Be2CdZnTe4 [I-4] by DD-RSH-CAM → computed direct band gap 3.083 eV
Zr6CoIn2 [P-62m] by SevenNet-l3i5 (machine-learned potential) (remark: without LO-TO splitting) → ω$_{max}$(Γ) 188 1/cm
CaFe2Al3 [P4/mmm] by HSE06 (remark: without LO-TO splitting) → ω$_{max}$(Γ) 346 1/cm
V$_2$MgF$_6$ [No. 12] by HISS (remark: not the ground state) → largest on-site spin moment 2.455 Bohr magnetons
GeSbO$_2$I [No. 107] by WC → computed direct band gap 1.707 eV
InAlAg$_4$Sc$_6$ [No. 139] by r2SCAN (remark: without LO-TO splitting) → ω$_{max}$(Γ) 275 1/cm
AgPtCd$_2$ [No. 123] by LDA+SOC (remark: doubtful) → Fermi-surface average of v$_F$ 8.304 10⁵ m/s
PbBrI [P21/m], +2% biaxial strain in the (100) plane by HSE06 → computed direct band gap 3.172 eV
ordered PbSe$_{0.5}$Te$_{0.5}$ [No. 25], +2.4% [010] uniaxial strain by LDA → mean atomic volume 30.6 Å^3/atom
pyrite-type MgO$_2$, ε$_{biax}$ = -1% in the (001) plane by PBEsol → mean atomic volume 9.3 Å^3/atom
Ga4N2AsSb [Pmm2] by PET-OMAD-S (machine-learned potential) (remark: without LO-TO splitting) → ω$_{max}$(Γ) 599 1/cm
Nb$_6$CN$_5$ [No. 162] by r2SCAN → basal-plane resistivity due to electron-phonon scattering at 300 K 29.29 micro-ohm cm, ρ$_{ph}$(300 K) along c 19.12 micro-ohm cm, electron-phonon coupling constant λ 0.358, electron mean free path at 300 K 7.545 nm
Cd$_2$MgS$_3$ [No. 119] by r2SCAN → mean atomic volume 24.4 Å^3/atom
InYFr$_2$I$_6$ [No. 225] by r²SCAN+D3(BJ)-ATM (remark: without LO-TO splitting) → ω$_{max}$(Γ) 160 1/cm
ZrNbN2 [P4/mmm], +3.38% shear strain between [110] and [001] by LDA → D(E) averaged from about 0.2 eV below to about 0.2 eV above E$_F$ 0.440 states/eV per atom, Fermi-surface average of v$_F$ 8.361 10⁵ m/s, elastic strain energy 4.112 meV atom⁻¹, shear component of the stress tensor 3.780 GPa
InGeSb2 [R-3m] by PET-OMat-S (machine-learned potential) → formation energy 0.10 eV/atom